Calculated properties

Sc2In2AlN5 in C2/m by DFT-PBEsol -> mean electron mass 0.51 m_e
MgCd₂Zn₃O₆ in Cm, -3% axial strain in the [001] direction by DFT-PBEsol -> longest distance from Cd to its first shell of neighbours 2.186 Å, mean transverse strain 1.204 %
zinc-blende CdSe in F-43m by GW (G₀W₀@LDA) -> calculated band gap 1.03 eV; vs lab value: band gap = 1.77 eV (cubic, 0 K value)
Cu₆Zn in R-3m by DFT-PBEsol -> volume 11.6 Å³/atom
NiAg3 in P4/mmm, -1.5% uniaxial strain along [110] by revPBE -> mean Fermi velocity 5.427 10⁵ m/s
Sr₂AlTaO₆ in P4/mmm, +1% axial strain in the [100] direction by GLLB-SC -> calculated smallest direct gap 3.405 eV
LaV2BiO6 in R32 by DFT-HSE06 -> net moment 0.40 μB/atom
SnGe₅N₈ in R-3m by PET-OMat-S (machine-learned potential) (remark: without LO-TO splitting) -> top optical phonon 763 cm-1
PbHfO₃ in Pnma by DFT-PBE -> density 10.20 g/cm³, mean distance to the nearest neighbour 2.196 Å, lattice constant a 5.851 Å, lattice constant b 8.259 Å, lattice constant c 5.843 Å, shortest distance from Pb to another atom 2.591 Å
VMo₂S₃Se₃ in P3m1 by LAK -> net moment 0.10 μB/atom
Sc₂Ge₂Te₅ in P-3m1, +1% axial strain in the [1-100] direction by rev-vdW-DF2 -> calculated band gap 0.66 eV
wurtzite CdS in P6₃mc, +1.6% (0001) biaxial strain by DFT (LDA) -> energy relative to the unstrained cell 3.602 meV/atom, mean in-plane stress, positive in tension 1.625 GPa